Relaxed structures from a DFT study of these cases:
- a 2-atom Ti cluster on bare Ge(100), with buckled dimers (p(2×2))
- a single Ti adatom on bare Ge(100), with buckled dimers (p(2×2))
- a 3-atom Ti cluster on bare Ge(100), with buckled dimers (p(2×2))

They can include metastable forms and reference structures, such as a clean host or a free molecule. Learned potentials proposed many of the starting structures, and made any amorphous part.

A slab (Ge56H16Ti), relaxed in r2SCAN+rVV10 with the first 32 atoms held:
73
Lattice="11.3135 0 0 0 11.3135 0 0 0 28.2" pbc="T T F"
H 3.683 0.842 2.007
H 9.322 0.855 2
H 4.815 1.974 2.007
H 10.459 1.992 2
H 0.855 3.665 2
H 6.499 3.683 2.007
H 1.992 4.802 2
H 7.63 4.815 2.007
H 3.665 6.512 2
H 9.34 6.499 2.007
H 4.802 7.648 2
H 10.472 7.63 2.007
H 0.842 9.34 2.007
H 6.512 9.322 2
H 1.974 10.472 2.007
H 7.648 10.459 2
Ge 2.828 0 2.938
Ge 8.485 0 2.938
Ge 0 2.828 2.938
Ge 5.657 2.828 2.938
Ge 2.828 5.657 2.938
Ge 8.485 5.657 2.938
Ge 0 8.485 2.938
Ge 5.657 8.485 2.938
Ge 1.414 1.414 4.352
Ge 7.071 1.414 4.352
Ge 4.243 4.242 4.352
Ge 9.899 4.242 4.352
Ge 1.414 7.071 4.352
Ge 7.071 7.071 4.352
Ge 4.243 9.899 4.352
Ge 9.899 9.899 4.352
Ge 11.312 0.003 5.753
Ge 8.508 2.804 5.761
Ge 2.805 2.852 5.76
Ge 0.001 5.653 5.753
Ge 5.646 5.671 5.765
Ge 2.862 8.458 5.756
Ge 8.452 8.512 5.757
Ge 5.668 11.298 5.765
Ge 4.223 1.412 7.108
Ge 7.09 4.244 7.108
Ge 9.873 7.074 7.098
Ge 1.441 9.895 7.098
Ge 9.92 1.402 7.227
Ge 1.394 4.254 7.227
Ge 4.273 7.091 7.254
Ge 7.041 9.879 7.254
Ge 5.657 2.828 8.45
Ge 8.448 5.687 8.499
Ge 0 8.485 8.461
Ge 2.865 11.283 8.499
Ge 0 2.828 8.685
Ge 2.774 5.716 8.659
Ge 8.54 11.253 8.659
Ge 5.657 8.485 8.776
Ge 7.032 1.404 9.894
Ge 4.281 4.253 9.894
Ge 1.518 1.404 10.019
Ge 9.796 4.252 10.019
Ge 7.185 7.04 10.098
Ge 1.433 7.245 10.08
Ge 9.881 9.725 10.08
Ge 4.129 9.93 10.098
Ge 10.597 6.396 10.872
Ge 0.717 10.573 10.873
Ge 5.187 0.377 11.468
Ge 3.219 2.363 11.501
Ti 5.657 2.828 11.452
Ge 8.095 3.293 11.5
Ge 6.126 5.279 11.467
Ge 8.884 8.049 11.684
Ge 2.43 8.921 11.684

A slab (Ge56H16Ti), relaxed in PBEsol with the first 32 atoms held:
73
Lattice="11.3135 0 0 0 11.3135 0 0 0 28.2" pbc="T T F"
H 3.683 0.842 2.007
H 9.322 0.855 2
H 4.815 1.974 2.007
H 10.459 1.992 2
H 0.855 3.665 2
H 6.499 3.683 2.007
H 1.992 4.802 2
H 7.63 4.815 2.007
H 3.665 6.512 2
H 9.34 6.499 2.007
H 4.802 7.648 2
H 10.472 7.63 2.007
H 0.842 9.34 2.007
H 6.512 9.322 2
H 1.974 10.472 2.007
H 7.648 10.459 2
Ge 2.828 0 2.938
Ge 8.485 0 2.938
Ge 0 2.828 2.938
Ge 5.657 2.828 2.938
Ge 2.828 5.657 2.938
Ge 8.485 5.657 2.938
Ge 0 8.485 2.938
Ge 5.657 8.485 2.938
Ge 1.414 1.414 4.352
Ge 7.071 1.414 4.352
Ge 4.243 4.242 4.352
Ge 9.899 4.242 4.352
Ge 1.414 7.071 4.352
Ge 7.071 7.071 4.352
Ge 4.243 9.899 4.352
Ge 9.899 9.899 4.352
Ge 0.002 0.001 5.757
Ge 8.505 2.807 5.767
Ge 2.807 2.851 5.767
Ge 5.648 5.667 5.771
Ge 11.312 5.654 5.755
Ge 2.865 8.456 5.761
Ge 8.451 8.513 5.762
Ge 5.664 11.303 5.772
Ge 4.219 1.411 7.129
Ge 7.082 4.237 7.13
Ge 9.867 7.069 7.11
Ge 1.44 9.892 7.11
Ge 9.92 1.402 7.229
Ge 1.389 4.252 7.229
Ge 4.276 7.087 7.261
Ge 7.034 9.877 7.26
Ge 5.65 2.825 8.488
Ge 8.449 5.678 8.523
Ge 11.31 8.48 8.476
Ge 2.86 11.278 8.528
Ge -0.001 2.825 8.691
Ge 2.761 5.723 8.661
Ge 8.547 11.243 8.658
Ge 5.656 8.481 8.789
Ge 7.041 1.384 9.914
Ge 4.265 4.266 9.919
Ge 1.52 1.422 10.046
Ge 9.804 4.243 10.045
Ge 7.199 7.057 10.114
Ge 1.447 7.261 10.099
Ge 9.876 9.718 10.098
Ge 4.128 9.917 10.12
Ge 10.589 6.415 10.856
Ge 0.733 10.567 10.856
Ti 5.662 2.828 11.431
Ge 5.169 0.384 11.478
Ge 3.225 2.367 11.54
Ge 8.092 3.285 11.527
Ge 6.159 5.266 11.458
Ge 8.886 8.052 11.717
Ge 2.433 8.926 11.72

A slab (Ge56H16Ti), relaxed in rev-vdW-DF2 with the first 32 atoms held:
73
Lattice="11.3135 0 0 0 11.3135 0 0 0 28.2" pbc="T T F"
H 3.683 0.842 2.007
H 9.322 0.855 2
H 4.815 1.974 2.007
H 10.459 1.992 2
H 0.855 3.665 2
H 6.499 3.683 2.007
H 1.992 4.802 2
H 7.63 4.815 2.007
H 3.665 6.512 2
H 9.34 6.499 2.007
H 4.802 7.648 2
H 10.472 7.63 2.007
H 0.842 9.34 2.007
H 6.512 9.322 2
H 1.974 10.472 2.007
H 7.648 10.459 2
Ge 2.828 0 2.938
Ge 8.485 0 2.938
Ge 0 2.828 2.938
Ge 5.657 2.828 2.938
Ge 2.828 5.657 2.938
Ge 8.485 5.657 2.938
Ge 0 8.485 2.938
Ge 5.657 8.485 2.938
Ge 1.414 1.414 4.352
Ge 7.071 1.414 4.352
Ge 4.243 4.242 4.352
Ge 9.899 4.242 4.352
Ge 1.414 7.071 4.352
Ge 7.071 7.071 4.352
Ge 4.243 9.899 4.352
Ge 9.899 9.899 4.352
Ge 0.003 -0.001 5.785
Ge 2.811 2.848 5.798
Ge 8.502 2.808 5.799
Ge 5.649 5.666 5.802
Ge 11.311 5.657 5.785
Ge 2.86 8.459 5.793
Ge 8.454 8.511 5.794
Ge 5.665 11.304 5.802
Ge 4.227 1.414 7.196
Ge 7.086 4.242 7.196
Ge 9.872 7.07 7.175
Ge 1.441 9.899 7.175
Ge 9.922 1.403 7.279
Ge 1.391 4.253 7.279
Ge 4.278 7.093 7.314
Ge 7.035 9.877 7.314
Ge 5.657 2.828 8.592
Ge 8.447 5.688 8.62
Ge 0 8.485 8.574
Ge 2.866 11.282 8.62
Ge 2.763 5.725 8.738
Ge 8.551 11.245 8.738
Ge 0 2.828 8.766
Ge 5.657 8.485 8.872
Ge 7.053 1.381 10.05
Ge 4.26 4.275 10.05
Ge 1.517 1.428 10.154
Ge 9.797 4.229 10.153
Ge 7.18 7.052 10.24
Ge 1.447 7.249 10.217
Ge 9.867 9.72 10.216
Ge 4.134 9.918 10.24
Ge 10.589 6.394 11.03
Ge 0.724 10.575 11.03
Ti 5.657 2.828 11.573
Ge 5.201 0.352 11.668
Ge 3.19 2.394 11.709
Ge 8.123 3.263 11.708
Ge 6.113 5.303 11.667
Ge 8.853 8.075 11.888
Ge 2.46 8.895 11.888

A slab (Ge56H16Ti, net moment 1 μB), relaxed in r2SCAN+rVV10 with the first 32 atoms held:
73
Lattice="11.3135 0 0 0 11.3135 0 0 0 28.2" pbc="T T F"
H 3.683 0.842 2.007
H 9.322 0.855 2
H 4.815 1.974 2.007
H 10.459 1.992 2
H 0.855 3.665 2
H 6.499 3.683 2.007
H 1.992 4.802 2
H 7.63 4.815 2.007
H 3.665 6.512 2
H 9.34 6.499 2.007
H 4.802 7.648 2
H 10.472 7.63 2.007
H 0.842 9.34 2.007
H 6.512 9.322 2
H 1.974 10.472 2.007
H 7.648 10.459 2
Ge 2.828 0 2.938
Ge 8.485 0 2.938
Ge 0 2.828 2.938
Ge 5.657 2.828 2.938
Ge 2.828 5.657 2.938
Ge 8.485 5.657 2.938
Ge 0 8.485 2.938
Ge 5.657 8.485 2.938
Ge 1.414 1.414 4.352
Ge 7.071 1.414 4.352
Ge 4.243 4.242 4.352
Ge 9.899 4.242 4.352
Ge 1.414 7.071 4.352
Ge 7.071 7.071 4.352
Ge 4.243 9.899 4.352
Ge 9.899 9.899 4.352
Ge 11.281 0.032 5.756
Ge 8.541 2.777 5.757
Ge 2.785 2.872 5.761
Ge 0.011 5.646 5.772
Ge 5.625 5.689 5.756
Ge 2.88 8.429 5.757
Ge 8.456 8.514 5.772
Ge 5.67 11.3 5.759
Ge 7.014 4.161 7.034
Ge 1.495 9.956 7.034
Ge 4.226 1.43 7.074
Ge 9.888 7.081 7.122
Ge 9.919 1.408 7.287
Ge 1.398 4.259 7.271
Ge 4.249 7.051 7.287
Ge 7.057 9.913 7.254
Ge 2.842 0.047 8.488
Ge 5.609 2.813 8.488
Ge 8.295 5.514 8.546
Ge 0.141 8.675 8.546
Ge 8.46 0.011 8.712
Ge 11.298 2.855 8.74
Ge 2.802 5.672 8.74
Ge 5.646 8.51 8.712
Ti 9.915 7.054 9.707
Ge 1.543 1.448 10.064
Ge 7.086 1.569 10.063
Ge 4.207 4.112 10.064
Ge 4.087 9.883 10.062
Ge 9.85 4.303 10.152
Ge 1.353 7.12 10.151
Ge 7.143 7.152 10.162
Ge 9.818 9.826 10.162
Ge 4.943 0.713 10.82
Ge 6.368 4.958 10.819
Ge 0.698 10.601 10.82
Ge 8.07 3.298 11.633
Ge 2.359 8.899 11.632
Ge 3.26 2.396 11.666
Ge 11.044 5.926 11.752
Ge 8.86 8.109 11.85

A slab (Ge56H16Ti), relaxed in PBEsol with the first 32 atoms held:
73
Lattice="11.3135 0 0 0 11.3135 0 0 0 28.2" pbc="T T F"
H 3.683 0.842 2.007
H 9.322 0.855 2
H 4.815 1.974 2.007
H 10.459 1.992 2
H 0.855 3.665 2
H 6.499 3.683 2.007
H 1.992 4.802 2
H 7.63 4.815 2.007
H 3.665 6.512 2
H 9.34 6.499 2.007
H 4.802 7.648 2
H 10.472 7.63 2.007
H 0.842 9.34 2.007
H 6.512 9.322 2
H 1.974 10.472 2.007
H 7.648 10.459 2
Ge 2.828 0 2.938
Ge 8.485 0 2.938
Ge 0 2.828 2.938
Ge 5.657 2.828 2.938
Ge 2.828 5.657 2.938
Ge 8.485 5.657 2.938
Ge 0 8.485 2.938
Ge 5.657 8.485 2.938
Ge 1.414 1.414 4.352
Ge 7.071 1.414 4.352
Ge 4.243 4.242 4.352
Ge 9.899 4.242 4.352
Ge 1.414 7.071 4.352
Ge 7.071 7.071 4.352
Ge 4.243 9.899 4.352
Ge 9.899 9.899 4.352
Ge 11.279 0.039 5.761
Ge 8.548 2.77 5.766
Ge 2.791 2.865 5.765
Ge 0.028 5.629 5.761
Ge 5.617 5.692 5.76
Ge 2.887 8.423 5.766
Ge 8.478 8.492 5.782
Ge 5.679 11.291 5.767
Ge 7.001 4.151 7.031
Ge 1.507 9.969 7.034
Ge 4.233 1.422 7.085
Ge 9.916 7.048 7.127
Ge 9.919 1.406 7.317
Ge 1.404 4.252 7.277
Ge 4.251 7.051 7.317
Ge 7.071 9.9 7.263
Ge 2.837 0.061 8.515
Ge 5.598 2.819 8.508
Ge 8.22 5.548 8.569
Ge 0.103 8.739 8.557
Ge 8.444 0.012 8.742
Ge 5.646 8.526 8.742
Ge 11.289 2.883 8.766
Ge 2.774 5.68 8.765
Ti 9.871 7.098 9.653
Ge 1.541 1.475 10.093
Ge 7.094 1.598 10.092
Ge 4.187 4.114 10.087
Ge 9.822 4.372 10.14
Ge 1.283 7.148 10.136
Ge 4.058 9.871 10.096
Ge 7.138 7.161 10.219
Ge 9.815 9.832 10.211
Ge 4.925 0.728 10.82
Ge 6.381 4.942 10.794
Ge 0.716 10.591 10.795
Ge 3.259 2.402 11.697
Ge 8.095 3.318 11.673
Ge 2.335 8.872 11.672
Ge 10.987 5.986 11.763
Ge 8.938 8.04 11.906

A slab (Ge56H16Ti, net moment 0.9 μB), relaxed in rev-vdW-DF2 with the first 32 atoms held:
73
Lattice="11.3135 0 0 0 11.3135 0 0 0 28.2" pbc="T T F"
H 3.683 0.842 2.007
H 9.322 0.855 2
H 4.815 1.974 2.007
H 10.459 1.992 2
H 0.855 3.665 2
H 6.499 3.683 2.007
H 1.992 4.802 2
H 7.63 4.815 2.007
H 3.665 6.512 2
H 9.34 6.499 2.007
H 4.802 7.648 2
H 10.472 7.63 2.007
H 0.842 9.34 2.007
H 6.512 9.322 2
H 1.974 10.472 2.007
H 7.648 10.459 2
Ge 2.828 0 2.938
Ge 8.485 0 2.938
Ge 0 2.828 2.938
Ge 5.657 2.828 2.938
Ge 2.828 5.657 2.938
Ge 8.485 5.657 2.938
Ge 0 8.485 2.938
Ge 5.657 8.485 2.938
Ge 1.414 1.414 4.352
Ge 7.071 1.414 4.352
Ge 4.243 4.242 4.352
Ge 9.899 4.242 4.352
Ge 1.414 7.071 4.352
Ge 7.071 7.071 4.352
Ge 4.243 9.899 4.352
Ge 9.899 9.899 4.352
Ge 11.278 0.036 5.787
Ge 8.545 2.772 5.794
Ge 2.787 2.869 5.799
Ge 0.012 5.644 5.806
Ge 5.621 5.692 5.787
Ge 2.885 8.425 5.794
Ge 8.467 8.503 5.814
Ge 5.669 11.301 5.792
Ge 7.005 4.156 7.098
Ge 1.501 9.965 7.097
Ge 4.229 1.427 7.156
Ge 9.899 7.072 7.217
Ge 1.398 4.259 7.335
Ge 7.059 9.911 7.31
Ge 9.921 1.404 7.358
Ge 4.252 7.048 7.358
Ge 2.836 0.049 8.613
Ge 5.607 2.821 8.613
Ge 8.274 5.535 8.646
Ge 0.122 8.696 8.646
Ge 8.453 0.008 8.805
Ge 11.292 2.866 8.838
Ge 2.791 5.678 8.838
Ge 5.648 8.517 8.805
Ti 9.922 7.049 9.822
Ge 1.538 1.472 10.213
Ge 7.11 1.58 10.207
Ge 4.185 4.119 10.213
Ge 4.077 9.86 10.207
Ge 9.833 4.31 10.28
Ge 1.346 7.137 10.28
Ge 7.143 7.165 10.306
Ge 9.805 9.827 10.306
Ge 4.938 0.719 10.985
Ge 6.372 4.951 10.997
Ge 0.706 10.599 10.997
Ge 3.232 2.425 11.874
Ge 8.108 3.276 11.853
Ge 11.049 5.921 11.913
Ge 2.381 8.862 11.853
Ge 8.891 8.079 12.021

A slab (Ge56H16Ti2), relaxed in r2SCAN+rVV10 with the first 32 atoms held:
74
Lattice="11.3135 0 0 0 11.3135 0 0 0 28.2" pbc="T T F"
H 3.683 0.842 2.007
H 9.322 0.855 2
H 4.815 1.974 2.007
H 10.459 1.992 2
H 0.855 3.665 2
H 6.499 3.683 2.007
H 1.992 4.802 2
H 7.63 4.815 2.007
H 3.665 6.512 2
H 9.34 6.499 2.007
H 4.802 7.648 2
H 10.472 7.63 2.007
H 0.842 9.34 2.007
H 6.512 9.322 2
H 1.974 10.472 2.007
H 7.648 10.459 2
Ge 2.828 0 2.938
Ge 8.485 0 2.938
Ge 0 2.828 2.938
Ge 5.657 2.828 2.938
Ge 2.828 5.657 2.938
Ge 8.485 5.657 2.938
Ge 0 8.485 2.938
Ge 5.657 8.485 2.938
Ge 1.414 1.414 4.352
Ge 7.071 1.414 4.352
Ge 4.243 4.242 4.352
Ge 9.899 4.242 4.352
Ge 1.414 7.071 4.352
Ge 7.071 7.071 4.352
Ge 4.243 9.899 4.352
Ge 9.899 9.899 4.352
Ge 5.66 0.009 5.76
Ge 2.829 2.846 5.756
Ge 8.513 2.8 5.76
Ge 5.625 5.688 5.765
Ge 11.304 5.654 5.76
Ge 2.839 8.474 5.76
Ge 8.467 8.484 5.757
Ge 0.009 11.304 5.755
Ge 4.247 1.436 7.15
Ge 7.069 4.244 7.078
Ge 1.425 9.888 7.149
Ge 9.932 1.381 7.218
Ge 1.423 4.26 7.191
Ge 9.877 7.066 7.15
Ge 7.054 9.89 7.191
Ge 4.22 7.094 7.256
Ge 5.698 2.872 8.493
Ge 8.441 5.614 8.494
Ge 0.016 8.435 8.529
Ge 2.878 11.297 8.53
Ge 0.114 2.756 8.625
Ge 8.557 11.199 8.625
Ge 2.711 5.738 8.685
Ge 5.576 8.603 8.685
Ge 7.128 1.381 9.888
Ge 9.933 4.186 9.889
Ge 4.233 4.296 9.922
Ge 7.018 7.08 9.922
Ge 1.602 1.421 10.099
Ge 9.893 9.711 10.099
Ge 1.303 7.158 10.175
Ge 4.155 10.009 10.174
Ge 0.749 10.565 10.892
Ti 5.886 3.01 11.394
Ti 8.303 5.427 11.394
Ge 5.303 0.5 11.524
Ge 8.516 2.797 11.453
Ge 5.676 5.637 11.491
Ge 10.814 6.009 11.526
Ge 3.36 2.459 11.562
Ge 8.857 7.953 11.562
Ge 2.434 8.879 11.678

A slab (Ge56H16Ti2), relaxed in PBEsol with the first 32 atoms held:
74
Lattice="11.3135 0 0 0 11.3135 0 0 0 28.2" pbc="T T F"
H 3.683 0.842 2.007
H 9.322 0.855 2
H 4.815 1.974 2.007
H 10.459 1.992 2
H 0.855 3.665 2
H 6.499 3.683 2.007
H 1.992 4.802 2
H 7.63 4.815 2.007
H 3.665 6.512 2
H 9.34 6.499 2.007
H 4.802 7.648 2
H 10.472 7.63 2.007
H 0.842 9.34 2.007
H 6.512 9.322 2
H 1.974 10.472 2.007
H 7.648 10.459 2
Ge 2.828 0 2.938
Ge 8.485 0 2.938
Ge 0 2.828 2.938
Ge 5.657 2.828 2.938
Ge 2.828 5.657 2.938
Ge 8.485 5.657 2.938
Ge 0 8.485 2.938
Ge 5.657 8.485 2.938
Ge 1.414 1.414 4.352
Ge 7.071 1.414 4.352
Ge 4.243 4.242 4.352
Ge 9.899 4.242 4.352
Ge 1.414 7.071 4.352
Ge 7.071 7.071 4.352
Ge 4.243 9.899 4.352
Ge 9.899 9.899 4.352
Ge 5.657 0.013 5.766
Ge 2.832 2.845 5.762
Ge 8.516 2.799 5.763
Ge 5.627 5.688 5.77
Ge 11.3 5.658 5.764
Ge 2.842 8.473 5.766
Ge 8.472 8.482 5.763
Ge 0.014 11.301 5.76
Ge 7.072 4.24 7.087
Ge 4.246 1.436 7.169
Ge 9.934 1.377 7.223
Ge 1.424 4.262 7.193
Ge 9.875 7.062 7.173
Ge 1.426 9.883 7.165
Ge 7.053 9.89 7.195
Ge 4.221 7.089 7.268
Ge 5.704 2.872 8.513
Ge 8.439 5.606 8.519
Ge 0.129 2.743 8.627
Ge 0.016 8.438 8.56
Ge 8.57 11.185 8.632
Ge 2.877 11.297 8.557
Ge 2.7 5.742 8.698
Ge 5.568 8.612 8.694
Ge 7.125 1.358 9.896
Ge 9.961 4.189 9.896
Ge 4.224 4.292 9.935
Ge 7.019 7.093 9.934
Ge 1.616 1.435 10.136
Ge 9.885 9.707 10.144
Ge 1.316 7.166 10.206
Ge 4.159 10.01 10.207
Ge 0.774 10.549 10.888
Ge 8.495 2.826 11.435
Ti 5.908 3.027 11.382
Ti 8.293 5.418 11.378
Ge 5.313 0.512 11.549
Ge 5.682 5.632 11.492
Ge 10.799 6.017 11.528
Ge 3.395 2.448 11.591
Ge 8.859 7.924 11.591
Ge 2.454 8.871 11.714

A slab (Ge56H16Ti2), relaxed in rev-vdW-DF2 with the first 32 atoms held:
74
Lattice="11.3135 0 0 0 11.3135 0 0 0 28.2" pbc="T T F"
H 3.683 0.842 2.007
H 9.322 0.855 2
H 4.815 1.974 2.007
H 10.459 1.992 2
H 0.855 3.665 2
H 6.499 3.683 2.007
H 1.992 4.802 2
H 7.63 4.815 2.007
H 3.665 6.512 2
H 9.34 6.499 2.007
H 4.802 7.648 2
H 10.472 7.63 2.007
H 0.842 9.34 2.007
H 6.512 9.322 2
H 1.974 10.472 2.007
H 7.648 10.459 2
Ge 2.828 0 2.938
Ge 8.485 0 2.938
Ge 0 2.828 2.938
Ge 5.657 2.828 2.938
Ge 2.828 5.657 2.938
Ge 8.485 5.657 2.938
Ge 0 8.485 2.938
Ge 5.657 8.485 2.938
Ge 1.414 1.414 4.352
Ge 7.071 1.414 4.352
Ge 4.243 4.242 4.352
Ge 9.899 4.242 4.352
Ge 1.414 7.071 4.352
Ge 7.071 7.071 4.352
Ge 4.243 9.899 4.352
Ge 9.899 9.899 4.352
Ge 5.655 0.014 5.796
Ge 2.835 2.84 5.793
Ge 8.51 2.803 5.795
Ge 5.627 5.687 5.8
Ge 11.299 5.658 5.795
Ge 2.838 8.475 5.796
Ge 8.473 8.478 5.793
Ge 0.012 11.301 5.787
Ge 4.246 1.432 7.237
Ge 7.069 4.244 7.159
Ge 1.426 4.261 7.244
Ge 9.881 7.067 7.237
Ge 1.425 9.889 7.223
Ge 7.052 9.887 7.244
Ge 9.933 1.381 7.272
Ge 4.221 7.092 7.318
Ge 5.7 2.874 8.616
Ge 8.439 5.614 8.616
Ge 0.128 2.744 8.704
Ge 0.022 8.439 8.654
Ge 8.57 11.186 8.704
Ge 2.874 11.291 8.654
Ge 2.699 5.747 8.773
Ge 5.567 8.615 8.773
Ge 7.122 1.344 10.018
Ge 9.969 4.191 10.018
Ge 4.208 4.296 10.062
Ge 7.017 7.105 10.062
Ge 1.6 1.433 10.25
Ge 1.318 7.157 10.329
Ge 9.88 9.713 10.25
Ge 4.156 9.995 10.329
Ge 0.757 10.556 11.08
Ti 5.91 3.028 11.517
Ti 8.286 5.402 11.518
Ge 8.532 2.781 11.594
Ge 5.324 0.491 11.709
Ge 5.65 5.663 11.664
Ge 10.823 5.99 11.709
Ge 3.361 2.47 11.753
Ge 8.843 7.952 11.754
Ge 2.482 8.832 11.899

A slab (Ge56H16Ti3, net moment 2 μB), relaxed in r2SCAN+rVV10 with the first 32 atoms held:
75
Lattice="11.3135 0 0 0 11.3135 0 0 0 28.2" pbc="T T F"
H 3.683 0.842 2.007
H 9.322 0.855 2
H 4.815 1.974 2.007
H 10.459 1.992 2
H 0.855 3.665 2
H 6.499 3.683 2.007
H 1.992 4.802 2
H 7.63 4.815 2.007
H 3.665 6.512 2
H 9.34 6.499 2.007
H 4.802 7.648 2
H 10.472 7.63 2.007
H 0.842 9.34 2.007
H 6.512 9.322 2
H 1.974 10.472 2.007
H 7.648 10.459 2
Ge 2.828 0 2.938
Ge 8.485 0 2.938
Ge 0 2.828 2.938
Ge 5.657 2.828 2.938
Ge 2.828 5.657 2.938
Ge 8.485 5.657 2.938
Ge 0 8.485 2.938
Ge 5.657 8.485 2.938
Ge 1.414 1.414 4.352
Ge 7.071 1.414 4.352
Ge 4.243 4.242 4.352
Ge 9.899 4.242 4.352
Ge 1.414 7.071 4.352
Ge 7.071 7.071 4.352
Ge 4.243 9.899 4.352
Ge 9.899 9.899 4.352
Ge 8.555 2.758 5.74
Ge 5.585 5.728 5.744
Ge 2.793 2.872 5.76
Ge 0.024 5.629 5.761
Ge 2.843 8.471 5.778
Ge 8.441 8.521 5.76
Ge 0.004 11.309 5.774
Ge 5.685 11.29 5.762
Ge 7.07 4.243 6.911
Ge 4.177 1.367 7.075
Ge 9.947 7.136 7.075
Ge 1.425 9.888 7.16
Ge 9.935 1.378 7.271
Ge 1.418 4.259 7.274
Ge 4.217 7.096 7.303
Ge 7.054 9.895 7.274
Ge 5.639 2.819 8.319
Ge 8.494 5.674 8.319
Ge 0.027 8.449 8.559
Ge 2.864 11.286 8.56
Ge 0.047 2.794 8.716
Ge 8.52 11.267 8.716
Ge 2.774 5.704 8.766
Ge 5.609 8.54 8.766
Ti 7.08 4.233 9.79
Ge 7.045 1.458 9.997
Ge 4.3 4.216 10.026
Ge 9.856 4.268 9.997
Ge 7.096 7.013 10.026
Ge 1.592 1.428 10.119
Ge 9.886 9.72 10.118
Ge 1.308 7.148 10.187
Ge 4.166 10.005 10.187
Ge 0.744 10.569 10.914
Ge 5.278 0.478 11.575
Ge 3.34 2.428 11.602
Ge 10.836 6.036 11.575
Ge 8.883 7.975 11.602
Ge 8.561 2.753 11.65
Ge 5.62 5.692 11.672
Ge 2.422 8.892 11.667
Ti 5.876 2.998 11.858
Ti 8.315 5.439 11.858

A slab (Ge56H16Ti3, net moment 2 μB), relaxed in PBEsol with the first 32 atoms held:
75
Lattice="11.3135 0 0 0 11.3135 0 0 0 28.2" pbc="T T F"
H 3.683 0.842 2.007
H 9.322 0.855 2
H 4.815 1.974 2.007
H 10.459 1.992 2
H 0.855 3.665 2
H 6.499 3.683 2.007
H 1.992 4.802 2
H 7.63 4.815 2.007
H 3.665 6.512 2
H 9.34 6.499 2.007
H 4.802 7.648 2
H 10.472 7.63 2.007
H 0.842 9.34 2.007
H 6.512 9.322 2
H 1.974 10.472 2.007
H 7.648 10.459 2
Ge 2.828 0 2.938
Ge 8.485 0 2.938
Ge 0 2.828 2.938
Ge 5.657 2.828 2.938
Ge 2.828 5.657 2.938
Ge 8.485 5.657 2.938
Ge 0 8.485 2.938
Ge 5.657 8.485 2.938
Ge 1.414 1.414 4.352
Ge 7.071 1.414 4.352
Ge 4.243 4.242 4.352
Ge 9.899 4.242 4.352
Ge 1.414 7.071 4.352
Ge 7.071 7.071 4.352
Ge 4.243 9.899 4.352
Ge 9.899 9.899 4.352
Ge 8.568 2.745 5.741
Ge 5.574 5.74 5.744
Ge 2.792 2.872 5.763
Ge 0.03 5.624 5.765
Ge 2.845 8.468 5.789
Ge 8.442 8.522 5.764
Ge 0.007 11.306 5.784
Ge 5.688 11.285 5.767
Ge 7.063 4.234 6.882
Ge 4.166 1.353 7.081
Ge 9.959 7.144 7.079
Ge 1.425 9.882 7.182
Ge 9.939 1.373 7.293
Ge 1.42 4.255 7.287
Ge 4.218 7.093 7.329
Ge 7.055 9.891 7.287
Ge 5.652 2.815 8.298
Ge 8.492 5.656 8.286
Ge 0.032 8.444 8.599
Ge 2.864 11.277 8.595
Ge 0.056 2.791 8.742
Ge 8.521 11.255 8.74
Ge 2.775 5.688 8.792
Ge 5.623 8.535 8.793
Ti 7.088 4.228 9.782
Ge 7.052 1.479 10.006
Ge 4.336 4.203 10.037
Ge 9.835 4.271 10
Ge 7.116 6.977 10.032
Ge 1.606 1.432 10.164
Ge 1.318 7.137 10.23
Ge 9.884 9.712 10.166
Ge 4.18 10.001 10.229
Ge 0.776 10.542 10.91
Ge 5.287 0.497 11.606
Ge 3.375 2.425 11.645
Ge 8.569 2.751 11.649
Ge 10.818 6.031 11.602
Ge 8.888 7.942 11.642
Ge 5.63 5.686 11.671
Ge 2.448 8.87 11.716
Ti 5.907 3.009 11.836
Ti 8.309 5.412 11.835

A slab (Ge56H16Ti3, net moment 2 μB), relaxed in rev-vdW-DF2 with the first 32 atoms held:
75
Lattice="11.3135 0 0 0 11.3135 0 0 0 28.2" pbc="T T F"
H 3.683 0.842 2.007
H 9.322 0.855 2
H 4.815 1.974 2.007
H 10.459 1.992 2
H 0.855 3.665 2
H 6.499 3.683 2.007
H 1.992 4.802 2
H 7.63 4.815 2.007
H 3.665 6.512 2
H 9.34 6.499 2.007
H 4.802 7.648 2
H 10.472 7.63 2.007
H 0.842 9.34 2.007
H 6.512 9.322 2
H 1.974 10.472 2.007
H 7.648 10.459 2
Ge 2.828 0 2.938
Ge 8.485 0 2.938
Ge 0 2.828 2.938
Ge 5.657 2.828 2.938
Ge 2.828 5.657 2.938
Ge 8.485 5.657 2.938
Ge 0 8.485 2.938
Ge 5.657 8.485 2.938
Ge 1.414 1.414 4.352
Ge 7.071 1.414 4.352
Ge 4.243 4.242 4.352
Ge 9.899 4.242 4.352
Ge 1.414 7.071 4.352
Ge 7.071 7.071 4.352
Ge 4.243 9.899 4.352
Ge 9.899 9.899 4.352
Ge 8.562 2.751 5.775
Ge 2.791 2.87 5.793
Ge 0.028 5.626 5.794
Ge 5.579 5.735 5.778
Ge 2.843 8.47 5.822
Ge 8.443 8.522 5.793
Ge 0.007 11.306 5.816
Ge 5.687 11.285 5.795
Ge 7.071 4.243 6.965
Ge 4.169 1.355 7.138
Ge 9.959 7.145 7.138
Ge 1.426 9.887 7.248
Ge 9.936 1.377 7.348
Ge 1.421 4.256 7.341
Ge 7.057 9.892 7.341
Ge 4.221 7.091 7.385
Ge 5.651 2.819 8.396
Ge 8.495 5.662 8.396
Ge 0.03 8.442 8.689
Ge 2.871 11.283 8.689
Ge 0.052 2.796 8.825
Ge 8.516 11.261 8.825
Ge 2.775 5.688 8.878
Ge 5.625 8.537 8.878
Ti 7.084 4.229 9.93
Ge 7.026 1.461 10.135
Ge 9.852 4.287 10.136
Ge 4.314 4.184 10.17
Ge 7.13 6.998 10.17
Ge 1.603 1.443 10.283
Ge 9.87 9.71 10.283
Ge 1.313 7.128 10.354
Ge 4.185 10 10.354
Ge 0.764 10.549 11.087
Ge 5.303 0.471 11.801
Ge 3.343 2.441 11.839
Ge 8.598 2.715 11.803
Ge 5.593 5.72 11.827
Ge 10.841 6.011 11.801
Ge 8.872 7.97 11.84
Ge 2.473 8.84 11.89
Ti 5.923 3.028 12.009
Ti 8.284 5.391 12.009
